First-principles data

crystal, symmetry, functional, result
Ba(BF4)2, "I4/m, No. 87", DFT-HSE06, calculated direct gap Eg^dir 10.11 eV
KHS, R3m, DFT-HSE06, calculated direct gap Eg^dir 4.49 eV
TlAs4O6Br, "P6/mmm, No. 191", DFT-HSE06, calculated direct gap Eg^dir 4.55 eV
Be4IBrF6, "Cm, No. 8", DFT-HSE06, calculated direct gap Eg^dir 5.94 eV
CaBi2Te4, R-3m, DFT-HSE06, calculated direct gap Eg^dir 1.15 eV
NaGe2N3, Cmc21, DFT-HSE06, calculated direct gap Eg^dir 4.17 eV; calculated density 4.79 g/cc; E_compound − E_competing phases -143 meV/atom
Cu2AlBSe4, "I-4, No. 82", DFT-HSE06, calculated direct gap Eg^dir 2.65 eV; calculated density 5.14 g/cc; E_compound − E_competing phases 14 meV/atom
SrRh2O4, "P2_1/m, No. 11", DFT-r2SCAN, calculated direct gap Eg^dir 1.80 eV
Na4Ag2Se3, "Immm, No. 71", DFT-HSE06, calculated direct gap Eg^dir 2.69 eV; calculated density 3.71 g/cc
Na2S, "P4/nmm, No. 129", DFT-r2SCAN, calculated direct gap Eg^dir 2.83 eV
CsIn2AsS2, "P-4m2, No. 115", DFT-HSE06, calculated direct gap Eg^dir 1.64 eV
Cs2TiF6, P-3m1, DFT-HSE06, calculated direct gap Eg^dir 7.21 eV
LiNbWO6, "R3, No. 146", DFT-HSE06, calculated direct gap Eg^dir 4.49 eV
Pb(SCN)Cl, "P-1, No. 2", DFT-r2SCAN, calculated direct gap Eg^dir 3.32 eV
KBr3, Pnnm, r2SCAN+rVV10, calculated direct gap Eg^dir 2.52 eV
Hg3O(BF4)F3, "P3, No. 143", r2SCAN+rVV10, calculated direct gap Eg^dir 2.70 eV
Li8PtO6, "R-3, No. 148", DFT-HSE06, calculated direct gap Eg^dir 4.02 eV
KAsP2S6, "P2_1, No. 4", DFT-HSE06, calculated direct gap Eg^dir 2.91 eV
TlPaO4, "P4/nbm, No. 125", DFT-HSE06, calculated direct gap Eg^dir 3.34 eV
Li3NbS4, P-43m, DFT-HSE06, calculated direct gap Eg^dir 4.06 eV
Tl2CdSnTe4, "I-42m, No. 121", r2SCAN+rVV10, calculated direct gap Eg^dir 0.72 eV
LiAlCl4, "P-42c, No. 112", r2SCAN+rVV10, calculated direct gap Eg^dir 6.48 eV
CaSnSiS4, "P2_1, No. 4", DFT-HSE06, calculated direct gap Eg^dir 2.47 eV
KInTe2, "I4/mcm, No. 140", DFT-HSE06, calculated direct gap Eg^dir 2.02 eV